At the r2SCAN level, Nb₅Ni₄P₄(521) (space group I4/m) (treated as non-magnetic) shows a WF of 4.24 eV.